First-principles data

We ran rev-vdW-DF2 on the Cu(C₂H₅)* → Cu(C₂H₄)* + H* step on a η2-CuAl(001) slab with Al/Cu termination, Miller indices referred to axes b < c < a (remark: this method puts whole depositions too far uphill) and found that its surface reaction energy ΔE, each adsorbate in its own cell is 0.35 eV.
When (Na, B)-codoped w-ZnO with Na on 16.7% and B on 16.7% of cation sites (0 GPa, Zn₃₂Na₈B₈O₄₈ quasirandom supercell, single configuration, one polar domain) is calculated with DFT-LDA (remark: not checked against measurements), the elastic constant C11 is 147 GPa, the elastic constant C12 is 82 GPa, the elastic constant C13 is 69 GPa, the elastic constant C33 is 144 GPa and the elastic constant C44 is 31 GPa.
We ran HSE06-D3(BJ)//r2SCAN+rVV10 on the etch step COF2(g) → COF (on 1 Cu and 1 O) + F (on 2 Cu), with the surface's Cu-Cu formed, and Cu-Cu, Cu-Cu, Cu-O and Cu-O parted (COF2 breaking its C-F bond) on pristine Cu₂O(111) surface (1.24 nm^2 surface supercell) (remark: not checked against measurements; the adsorbed state is a chemically bound adduct; the path starts from an adduct; the reference surface relaxed to a lower form; the surface is metastable, as it has a lower form) and found that its E_ads before reaction (negative = bound) is -0.94 eV.
We ran optB88-vdW//rev-vdW-DF2 on SiHCl₃* → SiHCl₂* + Cl* on Co/Si-terminated CoSi(100) with 3.2 Me-amd per nm² (1.56 nm² cell, Me-amd: N,N'-dimethylacetamidinate) (remark: the same calculation in rev-vdW-DF2 missed its lab check on clean surfaces' barriers; the layer has a lower arrangement that the search missed; the barrier may be too low, as DFT didn't follow the whole path) and found that its energy barrier for the surface reaction from the adsorbed initial state is 0.54 eV and its saddle-point energy with respect to the gaseous reactant is -0.19 eV.
When the reaction CH₃CH₂OH* → CH₂CH₂OH* + H* on Ru(0001) precovered with 1.3 COD per nm² (1.59 nm² cell, cod: 1,5-cyclooctadiene) is calculated with RPBE//rev-vdW-DF2 (remark: it binds differently on the clean surface; the clean surface's cell may differ in width), the ΔEa,app (covered − clean), with gas-phase reference states is 0.27 eV.
When O on the P site (OP) in Al₃InP₄ (P-43m) (atomically ordered alloy) is calculated with DD-RSH-CAM (remark: this method missed its lab check), the highest thermodynamically stable charge state is 1 e and the q_min (lowest stable charge state) is -1 e.
When SiH₂I₂ adsorbed on a bare AlN(10-10) slab (non-dissociative adsorption, θ = 1.08 nm⁻²) is calculated with r2SCAN+rVV10 (remark: at best metastable, as a reacted form is lower in r2SCAN+rVV10), the Q_Bader(adsorbate), net is -0.06 e and the vacuum-level change caused by the adsorbate is 0.21 eV.
When the reaction O-H* + WF6 → O-WF5* + HF (first ligand exchange) on α-cristobalite SiO2(101) with 2.4 OSiMe3 and 2.4 OH per nm² (1.63 nm² cell) is calculated with transition-state theory on HSE06-D3(BJ)//r2SCAN+rVV10 with a ωB97M-V cluster correction (remark: r2SCAN+rVV10 missed its lab check on barriers), the lg(k/s⁻¹) for passage over the barrier from the adsorbed state at 300 °C is 2.2 and the lg(k/s⁻¹) for passage over the barrier from the adsorbed state at 400 °C is 3.6.
When a Cl atom (in Cl4Ta; bonded to Ta) of the adsorbed product of the step TaCl5 → TaCl4* + Cl* on bare Rh(111) (coverage 1.01 per nm²) is calculated with RPBE ΔSCF on r2SCAN+rVV10 geometries (remark: its lab check passed, but had no case like this; the product may have lower forms), the Cl 2p3/2 core-level binding energy (CLBE, Fermi-level reference, aligned to one measured peak) is 198.41 eV.
When an F atom (in F3Si; bonded to Si, and to Ti of the surface) of reacted SiF4 (split into F3Si (on O and Ti) and F (on Ti)) on clean anatase TiO₂(101) (θ = 0.86 nm⁻²) is calculated with r2SCAN on r2SCAN+rVV10 geometries (remark: other products may be lower), the ground-state QTAIM charge of F is -0.84 e, the atoms-in-molecules (AIM) charge on F with the core vacancy present and its charge counted is -0.03 e and the Bader electron gain ΔN of the adsorbate in response to core ionization (overestimates the transferred charge) is 0.13.
We ran r2SCAN meta-GGA on an O atom (bonded to 2 In and 1 Ga; 3.55 Å from the defect) at interstitial H (charge +1; as a hydroxyl; nearest metals Ga at 2.5 Å, Ga at 2.5 Å, Zn at 2.6 Å, In at 2.7 Å and In at 2.7 Å) in amorphous InGaZnO_x (In/Ga/Zn molar ratio 2/1/2) (remark: such values missed their lab check; a learned potential made the glass; includes a lasting rearrangement of the glass) and found that its ¹⁷O quadrupole coupling constant (C_Q) is 4.96 MHz and its EFG asymmetry parameter η is 0.61.
We ran binary-encounter-Bethe (BEB) theory on G0W0 levels//ωB97X-D3(BJ) on gaseous In(O)Me (name: methyloxoindium) (remark: not checked against measurements) and found that its total electron-impact ionization cross section at 10 eV is 0.239 Å², its total electron-impact ionization cross section at 12 eV is 0.898 Å², its total electron-impact ionization cross section at 15 eV is 1.94 Å², its total electron-impact ionization cross section at 20 eV is 3.89 Å², its total electron-impact ionization cross section at 30 eV is 6.57 Å² and its total electron-impact ionization cross section at 50 eV is 9.07 Å².
When Zr diffusion via vacancies in AlOs (Pm-3m) (starting pair Zr_Os–V_Os, lowest pair with Zr at Al's site, elemental or spontaneous-vacancy rich limits, no competing compounds) is calculated with PBEsol on r2SCAN geometries (remark: the same calculation in r2SCAN missed its lab check; an upper bound; diffusion in real samples may be far faster), the Ea for diffusion, equilibrium cv, Os-rich is 4.33 eV and the Ea for diffusion, equilibrium cv, Al-rich is 3.63 eV.
When an added O atom (bonded to 2 Si at 1.64 to 1.67 Å with an angle of 95°; 3.2 Å into the amorphous Si3N4 from the interface) at interstitial O (charge -2; 3.2 Å into the amorphous Si3N4 from the interface) in a stack of SiO₂/Si₃N₄ is calculated with PBEsol ΔSCF on HSE06 geometries (remark: atoms' shifts narrowly missed their lab check; one small model of the interface; not converged with the cell's size; includes this model's interface dipole), the O 1s BE shift (reference: mean peak position inside the amorphous SiO₂, defect absent) is -2.27 eV, the initial-state part of ΔEB(O 1s) w.r.t. the mean EB of interior sites in amorphous SiO₂ with the defect absent is -1.43 eV and the O 1s binding energy shift arising from final-state effects, relative to the average line inside the amorphous SiO₂ in the absence of the defect is -0.84 eV.
When an O atom (bonded to 3 Ga; 3.04 Å from the defect) at an O vacancy (charge 0; the missing O was bonded to 2 Ga; nearest metals Ga at 1.4 Å, Ga at 1.6 Å, Ga at 2.7 Å, Ga at 3.6 Å and Ga at 3.6 Å) in Ga₂O₃ (amorphous) is calculated with HSE06 on r2SCAN geometries (remark: such values missed their lab check; a learned potential made the glass), the ¹⁷O quadrupole coupling constant (C_Q) is 6.66 MHz.
When the Si(SiH₃)₃-SiH₃ + ClO⁻ reaction in water (Si–Si bond oxidation, silicon cluster model) (microsolvated by 3 additional H2O, c(etchant) = 1 mol/L, oxidation in multiple steps) is calculated with ωB97M-V/SMD//B3LYP-D4 (remark: this method missed its lab check; no saddle was found, so a constrained structure stands in for it), the ΔG_TS1 relative to the sum of the isolated reactants (Si–O bond making, T = 25 °C) is 41.2 kJ mol⁻¹.
When the Si-terminated NbSi₂(10-12) slab with Ir substituted at one Si site 1.9 Å below the surface is calculated with rev-vdW-DF2, the Ir z-coordinate relative to the top atoms of the clean slab (positive towards vacuum) is -1.82 Å, the deviation of the iridium atom from the regular lattice position is 0.11 Å, the Ir–Si nearest-neighbour distance is 2.50 Å, the Ir–Nb nearest-neighbour distance is 2.62 Å, the Bader charge of the iridium atom is -1.27 e and the maximum atomic displacement d_max in the host is 0.17 Å.
We ran ωB97M-V/SMD//B3LYP-D4 on the aqueous cleavage of the Si-O bond of Si(CF3)(OH)2-OSiH3 (a cluster model of a low-k film or a silane's monolayer) by water (3 further explicit waters, in pure water, associative path) (remark: this method missed its lab check) and found that its free energy of activation ΔG_act (25 °C, max. rise from reactants or any prior minimum) is 42.2 kJ mol⁻¹ and its log10 of the Eyring rate constant per bond (s⁻¹) in pure water at 25 °C is 5.4.
We ran r2SCAN-D4//ωB97X-D3(BJ) on the reactant complex of the gas-phase oxidative addition Rh(C2H4)Cp + SiHCl3 → RhH(SiCl3)(C2H4)Cp (singlet) (remark: not checked against measurements) and found that its enthalpy at 298 K with respect to the infinitely separated reactants is -60.8 kJ mol⁻¹.
We ran r2SCAN meta-GGA on sulfur substituted for copper at the (112)[1-10] symmetrical tilt grain boundary in theta-CuAl₂ (Cu substitutional site, 1.7 Å off the boundary plane, 1 solute/0.83 nm²) (remark: not checked against measurements; the solute relaxes over 1 Å off that site) and found that its segregation energy from its most stable form, off the lattice sites beside an empty Cu site, in bulk CuAl2 (negative if bound) is -0.55 eV.
When a pair made of a Si-on-Hf antisite and Y on the Hf site (SiHf–YHf) in HfSiO₄ (I4₁/amd) (charge 0, spin 1/2, about Cs symmetry, nucleus: O with 1 Si at 1.61 Å and 2 Hf at 2.12 to 2.27 Å, 2.7 Å from the atom with the most spin, mean of 2 alike) is calculated with r2SCAN on HSE06 geometries (remark: a lower, rearranged state exists; in a test radical the isotropic part was over 25% off the all-electron value), the ¹⁷O Fermi contact term is -2.82 MHz and the anisotropic ¹⁷O hyperfine coupling constant b (A∥ = a + 2b) is -6.59 MHz.
We ran r2SCAN meta-GGA on migration of the Be interstitial in CoSi₂ (Fm-3m) and found that its QB(Be, TS) from Bader charge analysis is 1.59 e, its Be magnetic moment at the saddle point is 0 Bohr magnetons, its defect relaxation volume in the saddle-point configuration is 9.8 Å^3, its shortest Be-Co interatomic distance at the saddle point is 2.02 Å and its shortest Be-Si interatomic distance at the saddle point is 2.07 Å.
We ran r2SCAN on PBEsol geometries on randomly distributed substitutional Ir on Ni sites in NiSi (Pnma) (Ni-site fraction 6%, overall site fraction 3.1/100) and found that its approximate relative contribution of nickel to the PDOS at EF is 77 %, its approximate relative contribution of silicon to the PDOS at EF is 19 % and its approximate relative contribution of iridium to the PDOS at EF is 5 %.
When a pair made of Al on the Hf site and Ta on the Hf site (AlHf–TaHf) in monoclinic HfO₂ (P2₁/c) (charge -1, spin 1/2, about C1 symmetry, nucleus: Hf with 7 O at 2.04 to 2.27 Å, 3.45 Å from the atom with the most spin) is calculated with PBEsol on HSE06 geometries (remark: hardly checked against measurements for such a metal; the isotropic part lacks core polarization), the isotropic hyperfine coupling constant of ¹⁷⁷Hf is 10.6 MHz and the ¹⁷⁷Hf anisotropic hyperfine parameter b (A∥ = a + 2b) is 0.49 MHz.